compound, symmetry, case, method, remark, result
HfO₂, -, "Hf knock-on, baddeleyite-type monoclinic phase, a < b < c, β = 99°, 7 O neighbours, 192 atoms at 0 K, PKA launched ≈3° from [-100], at 46° to the closest bond vector, impact parameter 0.9 Å to the O atom 3.4 Å along the path", r2SCAN molecular dynamics, this method missed its lab check in oxides; from the kinematics of one head-on collision with a free atom, minimum incident Xe ion energy to transfer the threshold displacement energy (any surviving defect) 45.9 eV; E_min of electrons to transfer E_d (any surviving defect) 1490 keV
near-surface outward diffusion of atomic O in the Si-terminated TaSi₂(10-12) slab, -, "10 O* per cell, areal density 9.8 nm⁻², weakest-binding O emerging from its minimum-energy site ≤ 2.15 Å deep to its minimum-energy surface site, other O* staying adsorbed", rev-vdW-DF2, "not checked against measurements; a whole plane shifted sideways, so it may depend on the slab's size", overall activation barrier E_a (not ZPE-corrected) 2.48 eV; ZPE(TS) − ZPE(IS) -0.03 eV; rate prefactor ν at 300 °C 7.2e+12 s⁻¹
otherwise clean GaAs(110) surface, -, "reaction CH3* → CH2* + H* (decomposition of an adsorbed fragment; the group's H moves to a surface Ga atom that is two bonds from its site, and its C atom bonds to a surface As atom that is bonded to its site) at two bonded surface atoms (Ga-CH3 and As-H), 1.35 nm² slab cell", r2SCAN+rVV10, -, "H–Ga distance for the bond formed in the reaction, in the product 1.56 Å; C–As distance for the bond formed in the reaction, in the product 1.98 Å"
TaN, P-6m2, Pd migration by the interstitial mechanism, r2SCAN, -, Bader charge of Pd in the lowest-energy configuration -0.80 e; magnetic moment of Pd in the lowest-energy state 0 μB; ΔV_rel (ground state) 25.4 Å^3; nearest palladium-nitrogen separation in the lowest-energy state 2.02 Å; nearest palladium-tantalum separation in the lowest-energy state 2.39 Å